Calculated properties

1. an extra F atom in amorphous Ru80P20, mean over cells, without zero-point energy: r2SCAN (remark: not checked against measurements; a most stable site has a host atom moved to another place, and a lower one may have been missed; a learned potential made the glass) E_sol (most stable site, per atom, vs. F₂ gas) -0.87 eV
2. Ru(CH₂CHCHCH₂)(CO)₃(ads) → Ru(CH₂CHCHCH)(CO)₃(ads) + H(ads) on Ru(0001) at an O precoverage of 10.1 nm⁻², 1.59 nm² cell: RPBE//rev-vdW-DF2 TS energy vs. gas-phase reactant 2.59 eV, ΔE_a,app (covered − clean), with gas-phase reference states 3.87 eV
3. Na₂Si₂O₅ in non-crystalline form, one Ar atom, at one cell's lowest site, centred 2.63 Å from the nearest atom of the undisturbed glass, closest contact Ar to Na 2.80 Å: r²SCAN on r²SCAN+rVV10 geometries (remark: not checked against measurements; a learned potential made the glass) binding energy of the dissolved species in the host (free gas as zero, negative if bound) 0.31 eV
4. outward diffusion of S at the Si-terminated C54-TiSi2(111) surface, axes a < b < c, 1.5 S atoms/nm², from its most stable site up to 2.15 Å deep to that on the surface: BEEF-vdW + harmonic transition-state theory on rescaled rev-vdW-DF2 geometries and vibrations (remark: not checked against measurements; the clean surface is partly reconstructed; a host atom moved far off its site; metastable, as a structure with a displaced host atom lies lower; the saddle leads to a state with a displaced host atom) log₁₀ rate constant (s⁻¹) at 200 °C 9.5, log₁₀ rate constant (s⁻¹) at 300 °C 10.0, log₁₀ rate constant (s⁻¹) at 400 °C 10.4